1. KLiPdCl6 in P312: r²SCAN+D3(BJ) calculated lowest direct band-gap energy E_dir 1.769 eV
2. Mg2HgZn2O5 in R3m, pressure: 6 GPa: DFT-r2SCAN calculated lowest direct band-gap energy E_dir 0.303 eV
3. AsNO in P32, constrained to the PNO lattice: DFT-HSE06 calculated lowest direct band-gap energy E_dir 4.720 eV
4. ZnAlGaSe2STe in P1: HISS calculated lowest direct band-gap energy E_dir 3.137 eV, reciprocal of the direction-averaged inverse hole effective mass 0.398 m0, Hill shear modulus 27.26 GPa, VRH Young's modulus 68.01 GPa, polycrystalline Poisson's ratio ν (Hill average) 0.247, longitudinal acoustic velocity (polycrystalline average) 4.215 km s⁻¹
5. CdZn2In2O6 in R3m, (11-20) biaxial strain, ε = +3%: DFT-HSE06 calculated lowest direct band-gap energy E_dir 1.842 eV, mean in-plane normal stress in the tension-positive convention 5.604 GPa
6. RbK2TlBr4 in P2/m, (001) biaxial strain, ε = +1.2%: DFT-HSE06 calculated lowest direct band-gap energy E_dir 4.715 eV
7. NaAg4Br5 in I4/mmm: DSH+SOC calculated lowest direct band-gap energy E_dir 4.547 eV
8. ZrPt2S2Se4 in P3m1: r²SCAN+rVV10 (remark: doubtful: the gap is so narrow that the bands may be crossed or inverted) calculated lowest direct band-gap energy E_dir 0.775 eV
9. ScTlSnBr6 in P312, [1-100] axis strained uniaxially by -0.75%: r²SCAN+rVV10 calculated lowest direct band-gap energy E_dir 2.760 eV
10. Cs4AgI3 in Cmmm: DFT (LDA) calculated lowest direct band-gap energy E_dir 2.402 eV
11. Cs3LaLu2S6 in Cm: GAM calculated lowest direct band-gap energy E_dir 2.469 eV
12. K2NiF4-type dicalcium silicate: rMS-RPBEl calculated lowest direct band-gap energy E_dir 5.608 eV
13. SZO in R-3: DFT-r2SCAN calculated lowest direct band-gap energy E_dir 5.413 eV
14. rock-salt zinc oxide in Fm-3m, [001] axis strained uniaxially by -0.5%: DFT-HSE06 calculated lowest direct band-gap energy E_dir 3.913 eV, energy relative to the unstrained structure 0.109 meV atom⁻¹, σ (uniaxial, tension positive) -0.718 GPa; vs measured: unstrained ZnO (wurtzite, P63mc): band gap 3.4 eV (300 K)
15. ordered Ba0.5Sr0.5Te in R-3m, [11-20] axis strained uniaxially by +1.5%: RS-DDH calculated lowest direct band-gap energy E_dir 3.245 eV
16. 15R-zinc sulphide in R3m, (0001) biaxial strain, ε = +3%: HSEsol (remark: doubtful: a label or description may not fit the structure that was computed) calculated lowest direct band-gap energy E_dir 3.015 eV; vs measured: unstrained ZnS (sphalerite, F-43m): band gap 3.6 eV